DFT results

We ran DFT (PBE) on ordered Zr$_{0.5}$Ti$_{0.5}$O$_{2}$ (space group Pmmm) and found that its D$_{calc}$ is 4.706 g cm⁻³, its average nearest-neighbor distance is 2.022 Å, its a is 3.134 Å, its unit-cell parameter b is 6.742 Å, its c lattice constant is 6.783 Å and its mean nearest-neighbour (NN) distance of zirconium for a coordination number of 6 is 2.082 Å. When Zr0.5Ti0.5O2 (orthorhombic, Pbcn) is measured, the density is 5.15 g/cm³ (theoretical density from unit cell).
We ran r2SCAN meta-GGA on MgCd2Te2S (space group Imm2) and found that its D$_{calc}$ is 4.826 g cm⁻³, its average nearest-neighbor distance is 2.625 Å, its mean nearest-neighbour (NN) distance of sulfur for a coordination number of 4 is 2.539 Å and its mean nearest-neighbour (NN) distance of tellurium for a coordination number of 4 is 2.815 Å.
When ScInAlGaN4 (space group Pm) is calculated with DFT (PBE), the D$_{calc}$ is 4.961 g cm⁻³, the average nearest-neighbor distance is 1.976 Å, the a is 5.300 Å, the unit-cell parameter b is 3.343 Å, the c lattice constant is 5.905 Å and the β angle of the conventional unit cell is 90.36 °.
We ran r2SCAN meta-GGA on Cd$_{2}$HgMg$_{2}$O$_{6}$Zn (space group Cm) and found that its D$_{calc}$ is 6.263 g cm⁻³, its average nearest-neighbor distance is 2.021 Å, its a is 14.63 Å, its unit-cell parameter b is 3.375 Å, its c lattice constant is 7.035 Å and its β angle of the conventional unit cell is 104.1 °.
When HfO$_{6}$Sr$_{2}$Ti (space group I4/m) is calculated with r2SCAN meta-GGA, the D$_{calc}$ is 6.469 g cm⁻³, the average nearest-neighbor distance is 2.109 Å, the a is 5.629 Å, the c lattice constant is 8.062 Å, the mean nearest-neighbour (NN) distance of hafnium for a coordination number of 6 is 2.061 Å and the mean nearest-neighbour (NN) distance of titanium for a coordination number of 6 is 1.967 Å.
We ran DFT (PBE) on Mg6Se2STe3 (space group P-62m) and found that its D$_{calc}$ is 4.272 g cm⁻³, its average nearest-neighbor distance is 2.791 Å, its a is 6.957 Å, its c lattice constant is 6.666 Å, its mean nearest-neighbour (NN) distance of sulfur for a coordination number of 6 is 2.736 Å and its mean nearest-neighbour (NN) distance of selenium for a coordination number of 6 is 2.831 Å.
We ran DFT (PBEsol) on Al$_{2}$LiNaO$_{12}$Si$_{4}$ (space group C2) and found that its D$_{calc}$ is 3.219 g cm⁻³, its average nearest-neighbor distance is 1.703 Å, its a is 9.465 Å, its unit-cell parameter b is 8.524 Å, its c lattice constant is 5.248 Å and its β angle of the conventional unit cell is 109.0 °.
We ran DFT (PBE) on B$_{3}$Ga$_{2}$InN$_{3}$P$_{3}$ (space group P31m) and found that its D$_{calc}$ is 4.601 g cm⁻³, its average nearest-neighbor distance is 1.801 Å, its a is 5.655 Å, its c lattice constant is 5.494 Å, its mean nearest-neighbour (NN) distance of indium for a coordination number of 3 is 2.181 Å and its mean nearest-neighbour (NN) distance of gallium for a coordination number of 3 is 1.968 Å.